Calculated properties

Formula; Symmetry; System; Theory; Remark; Result
aqueous [Sn(HO2)3(OH)3]²⁻; -; "octahedral, singlet, ligand bound by 3 O, protonated at O ×3; ligand, in any protonation state: peroxide"; ωB97M-V/SMD//B3LYP-D4 with 12 explicit outer waters; -; total intrinsic atomic orbital charge on the outer waters -0.59 e
a-SiO₂ slab with 4.1 surface OH per nm²; -; "reaction O-H* + Hf(OiPr)4 → O-Hf(OiPr)3* + iPrOH (Hf(OiPr)4 = tetraisopropoxohafnium) at a full inhibitor layer of (dimethylamino)trimethylsilane (bound by SiMe3(NMe2) + H* → SiC3H9* + C2H7N; 2.8 per nm²), less one molecule per cell,, A = 1.45 nm², P = 10 Pa"; transition-state theory on rev-vdW-DF2//r2SCAN+rVV10; "not checked against measurements; crowded by its periodic images; from a constrained structure, not a true saddle; one patch of a glass that a learned potential made; the slab has a lower form; with estimated vibrations"; "log10 of the net rate per site in s⁻¹, ignoring competing reactions (150 °C) 0.7; log10 of the net rate per site in s⁻¹, ignoring competing reactions (250 °C) -0.5; log10 of the net rate per site in s⁻¹, ignoring competing reactions (350 °C) -1.2"
Σ19(116)[11̄0] symmetric tilt GB in bcc Nb; -; -; DFT (r2SCAN); not checked against measurements; work of separation 3.98 J/m²
o-hafnium dioxide; Pca2₁; Ta_Hf defect, spin-polarized, total moment 0 μB at charge state +1 and 1 μB at charge state 0; hybrid DFT (HSE06); such barriers missed their lab check, and real ones can be far lower; Marcus capture barrier (electron capture at charge +1) 0.07 eV
hydrogenated amorphous carbon (a-C:H) with 36% H (modelled as C96H54); -; one He atom, at one cell's lowest site, centred 2.37 Å from the nearest atom of the undisturbed glass, closest contact He to H 2.40 Å, at rest; r2SCAN+rVV10; the glass is a bond-switching model; "harmonic wavenumber of the guest with the glass held still (highest mode) 230 cm-1; harmonic wavenumber of the guest with the glass held still (2nd highest mode) 140 cm-1; harmonic wavenumber of the guest with the glass held still (3rd highest mode) 90 cm-1"
an isolated pair of neutral S and V atoms; -; lowest electronic state found, relative to the separate atoms; scalar-relativistic PBE0; not checked against measurements; "interaction energy (0.5 Å apart) 791.8 eV; interaction energy (0.6 Å apart) 470.7 eV; interaction energy (0.7 Å apart) 295.0 eV; interaction energy (0.8 Å apart) 179.6 eV; interaction energy (0.9 Å apart) 107.5 eV; interaction energy (1 Å apart) 65.84 eV"
O at the Σ7 (0001) twist grain boundary in hcp Ru; -; one solute atom per 1.33 nm²; RPBE; the same calculation in r2SCAN missed its lab check; segregation energy from an interstitial site in bulk Ru (negative if bound) (most stable site) -1.15 eV
Ru–In pair (neutral atoms, isolated); -; vs. Ecm, classical scattering on the repulsive part of V(r), lowest state found; scalar-relativistic PBE0; not checked against measurements; "momentum-transfer cross section (at 100 eV) 5.20 Å²; momentum-transfer cross section (at 300 eV) 3.31 Å²; momentum-transfer cross section (at 1000 eV) 1.86 Å²; momentum-transfer cross section (at 3000 eV) 1.03 Å²"
unsupported (100) nanosheet comprising 3 cationic layers of antipolar Pbca-Hf₀.₅Zr₀.₅O₂; -; pristine surface, alternating planes of hafnium and zirconium, indexed using lattice parameters 10.0, 5.2 and 5.1 Å; HSE06 on r2SCAN+rVV10 geometries; "this method missed its lab check; it may have no barrier to the lower form; only metastable; the k-mesh can miss a band edge"; "ionisation energy (from the bulk band edge, face with the higher vacuum level) 8.71 eV; ionisation energy (from the bulk band edge, face with the lower vacuum level) 8.48 eV"
gas-phase dissociative electron attachment e⁻ + SeMe(SMe) → SeMe + SMe⁻; -; -; PBE0-D3(BJ)//ωB97X-D3(BJ); not checked against measurements; thermochemical threshold energy at 0 K 0.70 eV
ZnEt2 adsorbed on fluorinated α-Al2O3(0001), with 15.3 bridging F per nm²; -; molecularly adsorbed at 0.73 per nm²; r2SCAN+rVV10; not checked against measurements; adsorption energy (negative if bound) -0.41 eV
second transition state in the aqueous cleavage of the Ge-Ge bond of GeH2F-GeH3 (a cluster model of germanium) by HF; -; "3 further explicit waters, etchant at 1 mol/L, associative path; at this point: Ge-Ge breaks and H transfer"; B3LYP-D4/C-PCM; -; "Ge-Ge distance (bond to the leaving group) 3.726 Å; magnitude of the imaginary frequency 746 cm-1"